Valence-band holes in Ag$_{2}$GaBSe$_{4}$ in No. 82 was studied in r²SCAN with spin–orbit coupling, where its peak thermoelectric power factor per relaxation time at room temperature equals 25 ×10¹⁰ W/(m K² s), its peak thermoelectric power factor per relaxation time at 600 K equals 53 ×10¹⁰ W/(m K² s) and its peak thermoelectric power factor per relaxation time at 900 K equals 64 ×10¹⁰ W/(m K² s).

Electrons in LiHF2 in R-3m was studied in r²SCAN with spin–orbit coupling, where its peak thermoelectric power factor per relaxation time at room temperature equals 3.6 ×10¹⁰ W/(m K² s), its peak thermoelectric power factor per relaxation time at 600 K equals 10 ×10¹⁰ W/(m K² s) and its peak thermoelectric power factor per relaxation time at 900 K equals 18 ×10¹⁰ W/(m K² s).

Electron transport in antifluorite Li$_{2}$O was studied in HSE06 with spin–orbit coupling, where its peak thermoelectric power factor per relaxation time at room temperature equals 9.5 ×10¹⁰ W/(m K² s), its peak thermoelectric power factor per relaxation time at 600 K equals 26 ×10¹⁰ W/(m K² s) and its peak thermoelectric power factor per relaxation time at 900 K equals 49 ×10¹⁰ W/(m K² s).

Within r²SCAN with spin–orbit coupling, valence-band holes in antifluorite Na$_{2}$S in No. 225 is found to have a peak thermoelectric power factor per relaxation time at room temperature of 33 ×10¹⁰ W/(m K² s), a peak thermoelectric power factor per relaxation time at 600 K of 63 ×10¹⁰ W/(m K² s) and a peak thermoelectric power factor per relaxation time at 900 K of 75 ×10¹⁰ W/(m K² s).

Holes in HoHO in F-43m was studied in r²SCAN with spin–orbit coupling, where its peak thermoelectric power factor per relaxation time at room temperature equals 68 ×10¹⁰ W/(m K² s), its peak thermoelectric power factor per relaxation time at 600 K equals 130 ×10¹⁰ W/(m K² s) and its peak thermoelectric power factor per relaxation time at 900 K equals 160 ×10¹⁰ W/(m K² s).

Within HSE06 with spin–orbit coupling, electron transport in NASICON-type AgTi$_{2}$(PO$_{4}$)$_{3}$ (remark: The electrons are so heavy that they may hop rather than move in bands, which the calculation assumes) is found to have a peak thermoelectric power factor per relaxation time at room temperature of 4.1 ×10¹⁰ W/(m K² s), a peak thermoelectric power factor per relaxation time at 600 K of 6.4 ×10¹⁰ W/(m K² s) and a peak thermoelectric power factor per relaxation time at 900 K of 7.3 ×10¹⁰ W/(m K² s).

Within r²SCAN with spin–orbit coupling, holes in BiAsSe3 in P21/m (remark: The undoped crystal's own electrons and holes change the coefficient by 10 μV/K or more up to 10¹⁸ per cm³ at 300 K, up to 10¹⁹ at 600 K and up to 10²⁰ at 900 K, and the second set's often at heavier doping and lower temperature too. Those values hang on the gap, and on giving electrons and holes the same relaxation time. r2SCAN usually makes a gap too narrow. HSE06 gives these bands a gap of 0.30 eV) is found to have a max. power factor/τ (Seebeck magnitude ≥ 100 μV/K, T = 300 K) of 4.8 ×10¹⁰ W/(m K² s).

Valence-band holes in GeO in No. 57 was studied in r²SCAN with spin–orbit coupling, where its peak thermoelectric power factor per relaxation time at room temperature equals 9.6 ×10¹⁰ W/(m K² s), its peak thermoelectric power factor per relaxation time at 600 K equals 23 ×10¹⁰ W/(m K² s) and its peak thermoelectric power factor per relaxation time at 900 K equals 40 ×10¹⁰ W/(m K² s).